Calculated properties

- Ni2RuIr [I-4m2], 193Ir Mössbauer spectrum: r²SCAN quadrupole splitting (Ir) -0.44 mm/s, field gradient Vzz (Ir) -2.87 ×10²¹ V/m², field gradient's asymmetry (Ir) 0.00
- IrRuMnTi [F-43m], 193Ir Mössbauer parameters: r²SCAN quadrupole splitting (Ir) 0.37 mm/s, field gradient Vzz (Ir) 2.40 ×10²¹ V/m², field gradient's asymmetry (Ir) 0.00
- La3IrBiO [P21/m], 193Ir Mössbauer spectrum: r2SCAN+rVV10 quadrupole splitting (Ir) -1.96 mm/s, field gradient Vzz (Ir) -11.7 ×10²¹ V/m², field gradient's asymmetry (Ir) 0.74
- AlIr2TaLa [I-4m2], 193Ir Mössbauer parameters: r²SCAN quadrupole splitting (Ir) 3.97 mm/s, field gradient Vzz (Ir) 22.4 ×10²¹ V/m², field gradient's asymmetry (Ir) 0.98
- In3Hg2AuLi3 [P-62m], 197Au Mössbauer parameters: r²SCAN quadrupole splitting (Au) 1.21 mm/s, field gradient Vzz (Au) 11.5 ×10²¹ V/m², field gradient's asymmetry (Au) 0.00
- AuCrI4 [C2/c], 197Au Mössbauer spectrum: r2SCAN+rVV10 quadrupole splitting (Au) -4.09 mm/s, field gradient Vzz (Au) -38.6 ×10²¹ V/m², field gradient's asymmetry (Au) 0.05
- IrHgTlCl6 [P312], 193Ir Mössbauer parameters: r2SCAN+rVV10 quadrupole splitting (Ir) -0.04 mm/s, field gradient Vzz (Ir) -0.27 ×10²¹ V/m², field gradient's asymmetry (Ir) 0.00
- GaAu6Ca2 [P-3m1], 197Au Mössbauer parameters: r²SCAN quadrupole splitting (Au) -1.25 mm/s, field gradient Vzz (Au) -11.4 ×10²¹ V/m², field gradient's asymmetry (Au) 0.44